Within r2SCAN+rVV10 shifted to the HSE06 gap, Pb$_2$TeI$_2$ (P-3m1, #164) is found to have a static refractive index n(0) of 3.06, a high-frequency dielectric constant of 9.33, a real refractive index (589 nm) of 3.64, a zero-frequency electronic birefringence Δn(0) of 0.077, a birefringence (λ = 589 nm) of 0.171 and a lowest photon energy with direct absorption coefficient α$_{dir}$ ≥ 1 μm⁻¹ of 2.39 eV.

InS (R3m, #160) was studied in r2SCAN+rVV10 shifted to the HSE06 gap, where its static refractive index n(0) equals 2.57, its high-frequency dielectric constant equals 6.59, its real refractive index (589 nm) equals 2.78, its zero-frequency electronic birefringence Δn(0) equals 0.131, its birefringence (λ = 589 nm) equals 0.225 and its lowest photon energy with direct absorption coefficient α$_{dir}$ ≥ 1 μm⁻¹ equals 1.74 eV.

Within r2SCAN shifted to the HSE06 gap, RhPdLiO$_4$ (Imma, #74) is found to have a static refractive index n(0) of 2.73, a high-frequency dielectric constant of 7.44, a real refractive index (589 nm) of 3.57, a zero-frequency electronic birefringence Δn(0) of 0.193, a birefringence (λ = 589 nm) of 0.171 and a lowest photon energy with direct absorption coefficient α$_{dir}$ ≥ 1 μm⁻¹ of 1.79 eV.

Mo$_2$MgO$_7$ (P2$_1$, #4) was studied in r2SCAN shifted to the HSE06 gap, where its static refractive index n(0) equals 1.90, its high-frequency dielectric constant equals 3.59, its real refractive index (589 nm) equals 1.94, its zero-frequency electronic birefringence Δn(0) equals 0.043, its birefringence (λ = 589 nm) equals 0.044 and its ν$_d$ equals 27.

Th$_3$CrN$_6$ (Cmc2$_1$, #36) was studied in r2SCAN shifted to the HSE06 gap, where its static refractive index n(0) equals 2.76, its high-frequency dielectric constant equals 7.62, its real refractive index (589 nm) equals 3.00, its zero-frequency electronic birefringence Δn(0) equals 0.122, its birefringence (λ = 589 nm) equals 0.170 and its lowest photon energy with direct absorption coefficient α$_{dir}$ ≥ 1 μm⁻¹ equals 2.71 eV.

Al$_2$MnO$_4$ (Imma, #74) was studied in r2SCAN+U shifted to the HSE06 gap, where its static refractive index n(0) equals 1.80, its high-frequency dielectric constant equals 3.24, its real refractive index (589 nm) equals 1.82, its zero-frequency electronic birefringence Δn(0) equals 0.013, its birefringence (λ = 589 nm) equals 0.016 and its ν$_d$ equals 48. In the lab, Al2MnO4 (spinel, Fd-3m) shows a refractive index of 1.848 (at 589 nm).

FeNa$_5$F$_8$ (Cmmm, #65) was studied in r2SCAN+U shifted to the HSE06 gap, where its static refractive index n(0) equals 1.35, its high-frequency dielectric constant equals 1.83, its real refractive index (589 nm) equals 1.36, its zero-frequency electronic birefringence Δn(0) equals 0.013, its birefringence (λ = 589 nm) equals 0.015 and its ν$_d$ equals 61.

AgYbF$_4$ (I4/mcm, #140) was studied in r2SCAN shifted to the HSE06 gap, where its static refractive index n(0) equals 1.66, its high-frequency dielectric constant equals 2.74, its real refractive index (589 nm) equals 1.70, its zero-frequency electronic birefringence Δn(0) equals 0.083, its birefringence (λ = 589 nm) equals 0.115 and its ν$_d$ equals 15.